Computed values

## amorphous In2O3, O atom (bonded to 4 In; 3.15 Å from the defect) at an O vacancy holding two H (charge 0; as two H on metals; the missing O was bonded to 4 In; nearest metals In at 2.0 Å, In at 2.1 Å, In at 2.9 Å, In at 3.2 Å and In at 3.6 Å)
HSE06 on r²SCAN geometries results
remark: such values missed their lab check; a learned potential made the glass; the structure isn't a minimum in HSE06
¹⁷O quadrupolar coupling constant C_Q: -1.53 MHz

## rearranged form of fluorinated rutile TiO2(110), with terminal F and bridging F, after replacing 0.9 O per nm² by 2 F each, cell area 1.15 nm²
HSE06//r²SCAN+rVV10 results
remark: sensitive to the slab's thickness
change in vacuum level on surface modification, aligned to the potential in the slab interior: 0.26 eV

## the gas-phase ion-pair formation e⁻ + ReOCl3 → ReCl3⁺ + O⁻ + e⁻
PBE0-D3(BJ)//ωB97X-D3(BJ) results
remark: not checked against measurements
0 K thermochemical limit for the reaction: 13.00 eV

## the reaction CH3CH2CH2* → CH3CH2CH* + H* on Si-terminated C49-TiSi2(021) (axes a < c < b)
harmonic transition-state theory on rev-vdW-DF2 results
remark: this method missed its lab check on barriers
log10 of the forward rate coefficient in s⁻¹ at 200 °C: 4.3
log10 of the forward rate coefficient in s⁻¹ at 300 °C: 5.8
log10 of the forward rate coefficient in s⁻¹ at 400 °C: 6.8
common logarithm of the rate constant of the back reaction in s⁻¹ per site, at 300 °C and unit coverages: 8.9

## zinc-blende InAs (F-43m), B on In's site, neutral, 1e20 defects/cm³
r²SCAN + T-matrix and Boltzmann transport results
remark: this method missed its lab check; the host's gap nearly or wholly closes in this functional
kL (T = 200 K): 21.2 W m⁻¹ K⁻¹
kL (T = 400 K): 11.6 W m⁻¹ K⁻¹
kL (T = 600 K): 7.77 W m⁻¹ K⁻¹

## reaction TaOF(g) + e⁻ → TaO(g) + F⁻(g)
CCSD(T)//ωB97X-D3(BJ) results
remark: not checked against measurements
0 K thermochemical limit for the reaction: 2.50 eV

## the gas-phase dissociative electron attachment e⁻ + SnF3Br → SnF3⁻ + Br
CCSD(T)//ωB97X-D3(BJ) results
remark: not checked against measurements
0 K thermochemical limit for the reaction: -1.07 eV

## polar orthorhombic (Pca21) Hf0.5Zr0.5O2 with Sr on 3.12% of the cation sites and compensating vacancies on 1.56% of the O sites, (001) film, equibiaxial strain -3%, one SQS realization, cell contents Zr16Hf15SrO63
DFT (r2SCAN) results
remark: not checked against measurements
a-axis lattice constant: 5.119 angstrom
cell length b: 4.905 angstrom
unit-cell dimension along the c axis: 5.207 angstrom

## uncoated, contaminant-free fcc Ir(332) with an atomically flat surface, (1×1) surface cell
PBEsol with spin–orbit coupling + Boltzmann transport results
remark: the same calculation in r2SCAN missed its lab check
diffusivity of surface scattering, 1 - p (0 if perfectly specular): 0.749
surface-scattering contribution to the resistivity–thickness product per surface, thick-film limit, averaged over current directions: 4.87 μΩ cm nm
thickness-normalized surface resistivity contribution, Δρ·t per surface, thick film, [1-10] current direction: 3.66 μΩ cm nm
thickness-normalized surface resistivity contribution, Δρ·t per surface, thick film, [11-3] current direction: 6.08 μΩ cm nm
surface diffuseness 1 − p of the unrelaxed structure (0 = fully specular): 0.728
(ρ − ρ_bulk)·d per surface of a thick film in the fully diffuse limit: 6.50 μΩ cm nm

## gas-phase dissociative ionization e⁻ + THF → C4H7O⁺ (SMILES [CH]1CCCO1) + H + 2 e⁻, parent molecule: tetrahydrofuran
B2GP-PLYP-D3(BJ)//ωB97X-D3(BJ) results
remark: this method's mean absolute error is over its lab check's limit
0 K thermochemical limit for the reaction: 10.00 eV

## capture of a free electron by vapor-phase AsCl2(NCO) with dissociation to AsCl2⁻ + NCO
ωB97M-V//ωB97X-D3(BJ) results
remark: not checked against measurements; a ground state's spin is unsure
0 K thermochemical limit for the reaction: 1.46 eV

## magnesium aluminate spinel (Fd-3m, #227), As at the O position (As_O), each chemical potential set to the energy per atom of the pure element
rev-vdW-DF2 with HSE06 band edges results
remark: not checked against measurements
formation energy with the Fermi level at midgap: 10.20 eV
most stable charge state with the Fermi level at midgap: 1 e

## a-InGaZnO (In:Ga:Zn = 1:2:1), Ga atom (bonded to 4 O and 1 H; to 4 O without the defect; 1.95 Å from the defect) at an O vacancy holding two H (charge 0; as two H on metals; the missing O was bonded to 3 In; nearest metals In at 2.1 Å, In at 2.1 Å, In at 2.1 Å, Ga at 3.2 Å and Zn at 3.7 Å)
LAK on r²SCAN geometries results
remark: such values missed their lab check; a learned potential made the glass; the sign means little, as η is near 1
C_Q(⁷¹Ga): -15.2 MHz

## a shorted capacitor of tetragonal (P4mm) KNbO3 (001) between Rh-ended RhAl(001) electrodes, 17 cation planes thick, ending in KO, CsCl-type RhAl strained to fit the film, abrupt single-domain model
PBEsol with a finer k-mesh on r²SCAN+rVV10 geometries results
remark: the same calculation in r2SCAN+rVV10 missed its lab check; the electrode is strained by up to 5.6%; carriers spilled into the film in r2SCAN+rVV10, so barriers and fields reflect a pinned band edge, not the interface; includes any change in the interface's bonding
Φn(P away from electrode) − Φn(P toward electrode): 0.68 eV

## amorphous Si3N4 with 4.3 NH2 and 4.3 NH per nm², reaction [C5H7O2]* + Ru(tmm)(CO)3 → [C5H7O2]Ru(tmm)(CO)2* + CO (Ru(tmm)(CO)3 = tricarbonyl(trimethylenemethane)ruthenium) at a full inhibitor layer of acetylacetone (enol) (bound by Hacac + NH2* → C5H7O2* + NH3; 3.4 per nm²), 1.16 nm² cell
HSE06-D3(BJ)//r²SCAN+rVV10 results
remark: not checked against measurements; its edge-sharing tetrahedra may be unusually reactive; one patch of a glass that a learned potential made; the slab has a lower form
reaction energy from the separated reactants to the adsorbed products: 0.63 eV
ΔE_rxn (separated reactants → separated products): 0.78 eV

## an isolated pair of neutral K and Nb atoms, lowest electronic state found
scalar-relativistic r²SCAN results
energy separation of the two lowest-lying electronic configurations found at an internuclear distance of 1.3 Å: 1 eV
energy separation of the two lowest-lying electronic configurations found at an internuclear distance of 1.8 Å: 0.46 eV
energy separation of the two lowest-lying electronic configurations found at an internuclear distance of 2 Å: 0.07 eV
energy separation of the two lowest-lying electronic configurations found at an internuclear distance of 2.2 Å: 0.47 eV
energy separation of the two lowest-lying electronic configurations found at an internuclear distance of 2.4 Å: 0.54 eV
energy separation of the two lowest-lying electronic configurations found at an internuclear distance of 2.6 Å: 0.40 eV